| crystal | system | functional | remark | mean position of the minority-spin Mo d resonance in the conduction band with respect to the valence band top [eV] | bottom of the minority-spin molybdenum d level in the conduction band above the valence band edge [eV] | top of the minority-spin Mo d level in the conduction band above the valence band edge [eV] | filling fraction of the minority-spin Mo d level resonant with the conduction band [%] | Mo character of the minority-spin Mo d resonance in the conduction band [%] |
|---|---|---|---|---|---|---|---|---|
| Mo-doped α-Ga$_{2}$O$_{3}$ (space group R-3c), 1.56% Mo on the Ga sublattice, 6.5×10²⁰ cm⁻³ | periodic array of neutral dopants, at the undoped r2SCAN lattice, no spin-orbit coupling | LAK on r2SCAN geometries | not checked against measurements | 5.90 | 5.82 | 6.02 | 0.0 | 74 |